With HSE06+D3(BJ), we obtain for ordered TiTe₀.₅Se₂.₅ in Pm a density of states within about 0.4 eV of the Fermi level of 0.125 states/eV per atom and an energy of mixing from TiSe3 and TiTe3 in the P21/m structure of 11.64 meV/atom.

Calculations on AlCu in Pm-3m with DFT-PBEsol yield a density of states within about 0.4 eV of the Fermi level of 0.323 states/eV per atom and a highest zone-centre vibration of the computed cell of 322.2 cm⁻¹.

With optB88-vdW, we obtain for Nb9Fe2Ru in C2/m (+1% biaxial strain in the (001) plane) a density of states within about 0.4 eV of the Fermi level of 0.848 states/eV per atom.

With DFT-PBEsol, we obtain for V₃C₂Si in P6₃/mmc a density of states within about 0.4 eV of the Fermi level of 0.683 states/eV per atom, a shear modulus (Hill average) of 139.1 GPa, a Young's modulus (Hill average) of 349.8 GPa, an elastic constant C11 of 382.7 GPa, an elastic constant C12 of 141.8 GPa and an elastic constant C13 of 177.3 GPa.

Calculations on ScFe₂CrN in P4/mmm with DFT-PBEsol (remark: doubtful: the cell isn't fully relaxed) yield a density of states within about 0.4 eV of the Fermi level of 0.937 states/eV per atom, a spin polarisation near the Fermi level of -10.79 %, a shear modulus (Hill average) of 115.2 GPa, a Young's modulus (Hill average) of 290.3 GPa, a highest zone-centre vibration of the computed cell of 669.0 cm⁻¹ and a largest spin moment on one atom of 1.050 μB.

Calculations on Sc3Bi2Te in C2/m with DFT (LDA) yield a density of states within about 0.4 eV of the Fermi level of 0.452 states/eV per atom.

Calculations on CrSe2 in Pa-3 with DFT-HSE06 yield a density of states within about 0.4 eV of the Fermi level of 0.243 states/eV per atom, a spin polarisation near the Fermi level of 57.27 % and a largest spin moment on one atom of 2.982 μB.

Calculations on Mo6AlGe in Pm-3 with DFT-HSE06 yield a density of states within about 0.4 eV of the Fermi level of 0.405 states/eV per atom.

With DFT-HSE06, we obtain for CoGe2 in Cmce (+1.5% biaxial strain in the (001) plane, other dimensions held) a density of states within about 0.4 eV of the Fermi level of 0.275 states/eV per atom, an energy relative to the unstrained cell of 6.682 meV/atom and a mean in-plane stress, positive in tension of 4.915 GPa.

Calculations on SnNi₁₀Sb in C2/m with DFT-r2SCAN yield a density of states within about 0.4 eV of the Fermi level of 1.315 states/eV per atom, a highest zone-centre vibration of the computed cell of 284.8 cm⁻¹ and an energy of mixing from Ni5Sb and Ni5Sn in the Cmmm structure of 6.827 meV/atom.

Calculations on Ta₂Nb in Fd-3m with DFT-PBEsol yield a density of states within about 0.4 eV of the Fermi level of 1.097 states/eV per atom, a shear modulus (Hill average) of 54.62 GPa, a Young's modulus (Hill average) of 149.9 GPa, an elastic constant C11 of 268.6 GPa, an elastic constant C12 of 159.9 GPa and an elastic constant C44 of 54.78 GPa.

With MS2, we obtain for hexagonal HfB₂ a density of states within about 0.4 eV of the Fermi level of 0.095 states/eV per atom.

With optB88-vdW, we obtain for NbMg₂O₃ in C2/m a density of states within about 0.4 eV of the Fermi level of 0.340 states/eV per atom.

With DFT-HSE06, we obtain for CoPd3Si8 in Cmmm a density of states within about 0.4 eV of the Fermi level of 0.165 states/eV per atom, a shear modulus (Hill average) of 31.72 GPa, a Young's modulus (Hill average) of 89.08 GPa, a Poisson's ratio (Hill average) of 0.404, a longitudinal speed of sound in a polycrystal of 5.908 km/s and a transverse speed of sound in a polycrystal of 2.369 km/s.

Calculations on PbSnHf₄As₆ in I-42m (under biaxial strain of -0.8% in the (100) plane) with OFR2 (remark: doubtful) yield a density of states within about 0.4 eV of the Fermi level of 0.386 states/eV per atom.

With DFT-PBEsol, we obtain for CrVZr₂ in R-3m a density of states within about 0.4 eV of the Fermi level of 1.421 states/eV per atom, a spin polarisation near the Fermi level of -26.82 %, a shear modulus (Hill average) of 35.60 GPa, a Young's modulus (Hill average) of 96.36 GPa, an elastic constant C11 of 152.1 GPa and an elastic constant C12 of 85.59 GPa.

Calculations on Sn₃TiSe₈ in P2/m (uniaxial strain ∥ [100]: +3.6%) with LDA (VWN) yield a density of states within about 0.4 eV of the Fermi level of 0.313 states/eV per atom.

Calculations on TaRh in P4/mmm with DFT-PBEsol yield a density of states within about 0.4 eV of the Fermi level of 0.763 states/eV per atom and a highest zone-centre vibration of the computed cell of 224.8 cm⁻¹.

With r²SCAN+SOC, we obtain for VTa₃Hf₂C₆ in P3m1 a density of states within about 0.4 eV of the Fermi level of 0.293 states/eV per atom.

Calculations on GaCu₂Pt₃ in P2/m with DFT-r2SCAN yield a density of states within about 0.4 eV of the Fermi level of 0.365 states/eV per atom and a highest zone-centre vibration of the computed cell of 228.3 cm⁻¹.

Calculations on GaPt₂Fe₂ in C2/m with PBEsol+SOC yield a density of states within about 0.4 eV of the Fermi level of 0.782 states/eV per atom, a largest spin moment on one atom of 2.621 μB and a largest orbital moment on one atom, in size of 0.042 μB.

With DFT-PBEsol, we obtain for ordered AgInSe₁.₅S₀.₅ in Pm a density of states within about 0.4 eV of the Fermi level of 0.083 states/eV per atom, a shear modulus (Hill average) of 12.61 GPa, a Young's modulus (Hill average) of 35.01 GPa, a highest zone-centre vibration of the computed cell of 331.9 cm⁻¹, an energy of mixing from AgInS2 and AgInSe2 in the Pmn21 structure of -2.983 meV/atom and a Poisson's ratio (Hill average) of 0.388.

With DFT-r2SCAN, we obtain for La₆Sb₃Se₂S in C2/m (uniaxial ε_[010] = +3%, ε⊥ = 0) a density of states within about 0.4 eV of the Fermi level of 0.478 states/eV per atom, an energy relative to the unstrained cell of 12.07 meV/atom and a uniaxial stress, positive in tension of 3.812 GPa.

With DFT-r2SCAN, we obtain for Bi₃Cu₄Ag₄Sb in P-43m a density of states within about 0.4 eV of the Fermi level of 0.357 states/eV per atom, a highest zone-centre vibration of the computed cell of 167.8 cm⁻¹ and an energy of mixing from AgCuSb and AgCuBi in the F-43m structure of -0.122 meV/atom.